Computed values

Calculations on Mn₂NiS₂Se [#156] (+1% biaxial strain in the (11-20) plane) with PBEsol (remark: doubtful) yield an electronic density of states near the Fermi level (within about 0.2 eV) of 0.517 states/eV per atom, a spin polarization ratio near the Fermi energy of 28.59 %, a maximum atom-resolved spin moment of 3.768 μB, an E_strained − E_unstrained of 1.238 meV/atom and an avg. in-plane stress (+ = tension) of 1.527 GPa. With WC, we obtain for Ta₄Ru₂N₃ [#12] an electronic density of states near the Fermi level (within about 0.2 eV) of 0.604 states/eV per atom. With PBE, we obtain for WRuIr₂ [#25] an electronic density of states near the Fermi level (within about 0.2 eV) of 0.612 states/eV per atom and an average Fermi velocity of 4.846 10⁵ m/s. Calculations on Zr₂HfTaGe₄ [#47] (-1% biaxial strain in the (010) plane) with optB88-vdW yield an electronic density of states near the Fermi level (within about 0.2 eV) of 0.435 states/eV per atom. Calculations on a sheet of MnBiGaTe₄ with RPBE yield an electronic density of states near the Fermi level (within about 0.2 eV) of 0.358 states/eV per atom, a spin polarization ratio near the Fermi energy of 4.05 % and a maximum atom-resolved spin moment of 3.932 μB. Calculations on NbCrCSi [#160] (at 6 GPa) with PW91 yield an electronic density of states near the Fermi level (within about 0.2 eV) of 0.871 states/eV per atom, an average Fermi velocity of 2.657 10⁵ m/s, a spin polarization ratio near the Fermi energy of -15.36 % and a maximum atom-resolved spin moment of 0.573 μB. Calculations on WReS₂Se₂ [#187] with PBE+D3(BJ) yield an electronic density of states near the Fermi level (within about 0.2 eV) of 0.374 states/eV per atom. Calculations on Li₂I₃ [#167] (at 2 GPa) with LDA yield an electronic density of states near the Fermi level (within about 0.2 eV) of 0.901 states/eV per atom. With PBE, we obtain for Hf2Zr2C3N [R3m] (-0.75% uniaxial strain along [0001]) an electronic density of states near the Fermi level (within about 0.2 eV) of 0.154 states/eV per atom, an E_strained − E_unstrained of 0.937 meV/atom and an axial stress under uniaxial loading (tensile positive) of -3.137 GPa. Calculations on Li₂Bi [#227] (on the lattice of Au2Bi) with PBEsol yield an electronic density of states near the Fermi level (within about 0.2 eV) of 0.543 states/eV per atom. With PBE, we obtain for SrTl [#221] (on the lattice of SrCd) an electronic density of states near the Fermi level (within about 0.2 eV) of 0.596 states/eV per atom, an average Fermi velocity of 7.559 10⁵ m/s, an intraband plasma frequency ωp (isotropic average) of 5.432 eV and a product of resistivity and electron mean free path, averaged over directions of 13.82 10⁻¹⁶ Ω m². Calculations on TiAl [P-6m2] (+2% biaxial strain in the (0001) plane) with PBEsol yield an electronic density of states near the Fermi level (within about 0.2 eV) of 1.339 states/eV per atom, an average Fermi velocity of 2.880 10⁵ m/s and an avg. in-plane stress (+ = tension) of 3.641 GPa. With WC, we obtain for Te [#221] (-2% biaxial strain in the (001) plane) an electronic density of states near the Fermi level (within about 0.2 eV) of 0.534 states/eV per atom and an average Fermi velocity of 15.98 10⁵ m/s. With PBE, we obtain for δ-AuSn [P63/mmc] an electronic density of states near the Fermi level (within about 0.2 eV) of 0.326 states/eV per atom and an average Fermi velocity of 11.52 10⁵ m/s. With GFN1-xTB (tight binding), we obtain for NbWS3Se [P3m1] (-2.4% biaxial strain in the (0001) plane) (remark: doubtful: the average over energy may be far from the value at the Fermi level itself, and can even change the other way) an electronic density of states near the Fermi level (within about 0.2 eV) of 0.748 states/eV per atom. Calculations on PtPd₃Ge₄ [#6] (-3% biaxial strain in the (001) plane) with PBE yield an electronic density of states near the Fermi level (within about 0.2 eV) of 0.320 states/eV per atom, an E_strained − E_unstrained of 14.12 meV/atom and an avg. in-plane stress (+ = tension) of -4.397 GPa.